Computed values

Crystal; Method; Result
rhombohedral Sb(0001) on a tetragonal TiAl(101) substrate; r2SCAN+rVV10; "interface separation energy 1.28 J/m^2; closest atomic contact across the interface 2.69 Å; contact potential difference Φ(Sb) − Φ(TiAl) -0.16 eV"
B3 AlSb(110) on a monoclinic ScTaO₄(110) substrate; r2SCAN+rVV10; "interface separation energy 0.74 J/m^2; closest atomic contact across the interface 1.76 Å; interfacial dipole shift 0.88 eV"